a-SiO2 surface, F surface density 4.1 nm⁻², ligand transfer F* + SiCl(CH3)3 → Cl* + SiF(CH3)3, which hands Cl to a top Si atom (originally bonded to 3 O and 1 F), lateral cell area of 1.45 nm² | ωB97M-V//r2SCAN+rVV10 (remark: r2SCAN+rVV10 missed its lab check on barriers; one patch of a glass that a learned potential made; the surface is metastable, as it has a lower form) | intrinsic activation energy (relative to the adsorbed reactant) 1.76 eV | saddle-point energy relative to the separated reactants 1.32 eV | reverse barrier from the adsorbed products 1.43 eV | effective barrier including desorption, defined as the largest rise from any state to a later state 1.76 eV